Calculations on Hf(NH3)Cl2(ads) → HfCl2(ads) + NH3(ads) on mixed-terminated (Hf/N) HfN(100) with rev-vdW-DF2 (remark: the program warned about an electronic state) yield a transition-state Hf–N bond length for the bond being broken of 2.88 Å, a magnitude of the imaginary frequency at the transition state in the rigid-slab approximation of 165 cm⁻¹, a q_ads(TS), net Bader charge of -0.27 e and an E_ZPE(TS) − E_ZPE(IS) of -0.05 eV.